PBE0-D3(BJ)//ωB97X-D3(BJ) predicts that gaseous RhClBr2 (name: dibromochlororhodium) (remark: a ground state's spin is unsure) has a S–T gap E_triplet − E_singlet (without ZPVE) of -0.12 eV and a ΔEel (quintet − singlet) of 0.14 eV.
ωB97M-V//ωB97X-D3(BJ) predicts that gaseous ZrOCl⁻ (singlet, anion of: chlorooxozirconium) (remark: spin-contaminated) has a S–T gap E_triplet − E_singlet (without ZPVE) of 0.30 eV.
r²SCAN-D4//ωB97X-D3(BJ) predicts that gaseous RhI4⁻ (singlet, anion of: rhodium tetraiodide) (remark: a ground state's spin is unsure) has a S–T gap E_triplet − E_singlet (without ZPVE) of -0.20 eV.
ωB97M-V//ωB97X-D3(BJ) gives gaseous W(CO)2(NO)⁻ (singlet, anion of: dicarbonyl(nitrosyl)tungsten) (remark: a ground state's spin is unsure; spin-contaminated) a S–T gap E_triplet − E_singlet (without ZPVE) of 0.05 eV.
r²SCAN-D4//ωB97X-D3(BJ) gives gaseous Cu(vtms)⁻ (singlet, in loosely held pieces, anion of: (vinyltrimethylsilane)copper) a S–T gap E_triplet − E_singlet (without ZPVE) of 0.09 eV.
B2GP-PLYP-D3(BJ)//ωB97X-D3(BJ) predicts that gaseous CrF5⁺ (singlet, in loosely held pieces, cation of: chromium pentafluoride) (remark: a ground state's spin is unsure) has a S–T gap E_triplet − E_singlet (without ZPVE) of 0.00 eV.
B2GP-PLYP-D3(BJ)//ωB97X-D3(BJ) gives gaseous Zr(MeCp)Me(OMe)⁻ (singlet, anion of: methoxo(methyl)(methylcyclopentadienyl)zirconium) a S–T gap E_triplet − E_singlet (without ZPVE) of 0.26 eV.
ωB97M-V//ωB97X-D3(BJ) predicts that gaseous IrS2⁻ (singlet, anion of: iridium disulfide) has a S–T gap E_triplet − E_singlet (without ZPVE) of 0.47 eV.
ωB97M-V//ωB97X-D3(BJ) gives gaseous AuBr3 (name: gold tribromide) a S–T gap E_triplet − E_singlet (without ZPVE) of 0.49 eV.
ωB97M-V//ωB97X-D3(BJ) gives gaseous GaMe2(AsH3)⁻ (singlet, anion of: (arsine)dimethylgallium) a S–T gap E_triplet − E_singlet (without ZPVE) of 0.70 eV.
PBE0-D3(BJ)//ωB97X-D3(BJ) predicts that gaseous HfCl2 (name: hafnium dichloride) has a S–T gap E_triplet − E_singlet (without ZPVE) of 0.29 eV.
r²SCAN-D4//ωB97X-D3(BJ) predicts that gaseous RuI4 (name: ruthenium tetraiodide) has a S–T gap E_triplet − E_singlet (without ZPVE) of 0.28 eV and a ΔEel (quintet − singlet) of 0.18 eV.